DFT results

Crystal	Space group	Functional	Remark	Mean atomic volume [Å³/atom]
MnFe3	C2/m	MEAM (force field)	doubtful	11.9